At the level of a collision-limit estimate on PBE0-D3(BJ), the gas-phase reaction TiF(OMe)3 → TiF(OMe)2 + OMe (remark: not checked against measurements) shows a log10 of the upper limit to the high-pressure-limit rate constant (s⁻¹) at 200 °C of -22.3, a log10 of the upper limit to the high-pressure-limit rate constant (s⁻¹) at 300 °C of -15.0 and a log10 of the upper limit to the high-pressure-limit rate constant (s⁻¹) at 400 °C of -9.8.
At the level of a collision-limit estimate on PBE0-D3(BJ), the gas-phase reaction B(SiH3)3 → B(SiH3)2 + SiH3 (remark: not checked against measurements) shows a log10 of the upper limit to the high-pressure-limit rate constant (s⁻¹) at 200 °C of -17.9, a log10 of the upper limit to the high-pressure-limit rate constant (s⁻¹) at 300 °C of -11.6 and a log10 of the upper limit to the high-pressure-limit rate constant (s⁻¹) at 400 °C of -7.1.
At the level of a collision-limit estimate on CCSD(T)//PBE0-D3(BJ), the gas-phase reaction Zn(allyl)2 → Zn(allyl) + allyl (remark: not checked against measurements; the program warned about an electronic state) shows a log10 of the upper limit to the high-pressure-limit rate constant (s⁻¹) at 400 °C of 0.2.
At the level of a collision-limit estimate on CCSD(T)//PBE0-D3(BJ), the gas-phase reaction NbCl5(NCMe) → NbCl5 + MeCN (NCMe: acetonitrile) (remark: not checked against measurements) shows a log10 of the upper limit to the high-pressure-limit rate constant (s⁻¹) at 200 °C of 9.6, a log10 of the upper limit to the high-pressure-limit rate constant (s⁻¹) at 300 °C of 11.0 and a log10 of the upper limit to the high-pressure-limit rate constant (s⁻¹) at 400 °C of 11.9.
At the level of a collision-limit estimate on ωB97M(2)//PBE0-D3(BJ), the gas-phase reaction LaCp2Br → LaCp2 + Br (remark: not checked against measurements) shows a log10 of the upper limit to the high-pressure-limit rate constant (s⁻¹) at 200 °C of -34.6, a log10 of the upper limit to the high-pressure-limit rate constant (s⁻¹) at 300 °C of -25.6 and a log10 of the upper limit to the high-pressure-limit rate constant (s⁻¹) at 400 °C of -19.3.
At the level of a collision-limit estimate on CCSD(T)//PBE0-D3(BJ), the gas-phase reaction [ZnMeI]2 → 2 ZnMeI (remark: not checked against measurements) shows a log10 of the upper limit to the high-pressure-limit rate constant (s⁻¹) at 200 °C of 10.7, a log10 of the upper limit to the high-pressure-limit rate constant (s⁻¹) at 300 °C of 11.8 and a log10 of the upper limit to the high-pressure-limit rate constant (s⁻¹) at 400 °C of 12.6.
According to a collision-limit estimate on PBE0-D3(BJ), the gas-phase reaction Ga(SiH3)Cl2 → Ga(SiH3)Cl + Cl (remark: not checked against measurements) has a log10 of the upper limit to the high-pressure-limit rate constant (s⁻¹) at 200 °C of -28.0, a log10 of the upper limit to the high-pressure-limit rate constant (s⁻¹) at 300 °C of -20.1 and a log10 of the upper limit to the high-pressure-limit rate constant (s⁻¹) at 400 °C of -14.5.
According to a collision-limit estimate on ωB97M(2)//PBE0-D3(BJ), the gas-phase reaction ScCl3(py) → ScCl3 + pyridine (py: pyridine) (remark: not checked against measurements) has a log10 of the upper limit to the high-pressure-limit rate constant (s⁻¹) at 200 °C of -1.1, a log10 of the upper limit to the high-pressure-limit rate constant (s⁻¹) at 300 °C of 2.2 and a log10 of the upper limit to the high-pressure-limit rate constant (s⁻¹) at 400 °C of 4.6.
At the level of a collision-limit estimate on r2SCAN-D4//PBE0-D3(BJ), the gas-phase reaction Bi(SiH3)3 → Bi(SiH3)2 + SiH3 (remark: not checked against measurements) shows a log10 of the upper limit to the high-pressure-limit rate constant (s⁻¹) at 300 °C of -0.1 and a log10 of the upper limit to the high-pressure-limit rate constant (s⁻¹) at 400 °C of 2.7.
At the level of a collision-limit estimate on PBE0-D3(BJ), the gas-phase reaction TiCl3(SMe) → TiCl3 + SMe (remark: not checked against measurements) shows a log10 of the upper limit to the high-pressure-limit rate constant (s⁻¹) at 400 °C of -1.8.
According to a collision-limit estimate on ωB97M-V//PBE0-D3(BJ), the gas-phase reaction Ti(C5Me5)H3 → Ti(C5Me5)H2 + H (remark: not checked against measurements; a structure keeps a stray imaginary mode) has a log10 of the upper limit to the high-pressure-limit rate constant (s⁻¹) at 200 °C of -8.6, a log10 of the upper limit to the high-pressure-limit rate constant (s⁻¹) at 300 °C of -4.1 and a log10 of the upper limit to the high-pressure-limit rate constant (s⁻¹) at 400 °C of -0.9.
At the level of a collision-limit estimate on ωB97M-V//PBE0-D3(BJ), the gas-phase reaction Ag(C5Me5) → Ag + C5Me5 (remark: not checked against measurements) shows a log10 of the upper limit to the high-pressure-limit rate constant (s⁻¹) at 200 °C of 4.1, a log10 of the upper limit to the high-pressure-limit rate constant (s⁻¹) at 300 °C of 6.2 and a log10 of the upper limit to the high-pressure-limit rate constant (s⁻¹) at 400 °C of 7.6.
At the level of a collision-limit estimate on r2SCAN-D4//PBE0-D3(BJ), the gas-phase reaction W(SiMe3)F5 → WF5 + SiMe3 (remark: not checked against measurements) shows a log10 of the upper limit to the high-pressure-limit rate constant (s⁻¹) at 200 °C of -2.1 and a log10 of the upper limit to the high-pressure-limit rate constant (s⁻¹) at 300 °C of 1.7.
According to a collision-limit estimate on r2SCAN-D4//PBE0-D3(BJ), the gas-phase reaction VCl3(NMe2) → VCl3 + NMe2 (remark: not checked against measurements) has a log10 of the upper limit to the high-pressure-limit rate constant (s⁻¹) at 400 °C of -2.5.
According to a collision-limit estimate on PBE0-D3(BJ), the gas-phase reaction InH2(CF3) → InH2 + CF3 (remark: not checked against measurements) has a log10 of the upper limit to the high-pressure-limit rate constant (s⁻¹) at 400 °C of -1.8.
At the level of a collision-limit estimate on ωB97M-V//PBE0-D3(BJ), the gas-phase reaction Ru(CO)4(PF3) → Ru(CO)4 + PF3 (remark: not checked against measurements) shows a log10 of the upper limit to the high-pressure-limit rate constant (s⁻¹) at 200 °C of 3.2, a log10 of the upper limit to the high-pressure-limit rate constant (s⁻¹) at 300 °C of 6.0 and a log10 of the upper limit to the high-pressure-limit rate constant (s⁻¹) at 400 °C of 7.9.